Q: What does isotropic Eliashberg theory in PBEsol give for A15 Mo3Pt (Pm-3n)?
A: The superconducting temperature by isotropic Eliashberg theory is 7.7 K.
Experiment gives it a superconducting temperature of 8.8 K (A15).